tetragonal AuCuI$_6$K$_2$ (space group I4/mmm) by TASK → electron effective mass 0.40 m0